As2BaNbRh(103) surface (space group I-4m2), outermost layer Nb, subsurface As and, on the other side, outermost layer Rh, subsurface As by DFT (r2SCAN) → mean surface energy 0.94 J/m², mean tensile surface stress averaged over directions 0.0 N/m